Calculated properties

Task: estimate the RPBE on r²SCAN geometries result for dissolved Y in hexagonal palladium silicide (Pd2Si) (space group P-62m) (chemical potentials bounded by the elemental phases or spontaneous vacancy formation, competing compounds not considered) (remark: the same calculation in r2SCAN missed its lab check).
Answer: activation energy for Pd-vacancy-mediated diffusion at equilibrium under Pd-rich conditions, referenced to the most stable site 3.65 eV and activation energy for Pd-vacancy-mediated diffusion at equilibrium under Si-rich conditions, referenced to the most stable site 1.31 eV